crystal	symmetry	theory	mean bond length between the Mo site and its 10 nearest neighbours [Å]
monoclinic MoGeSi	C2/c	r2SCAN meta-GGA	2.678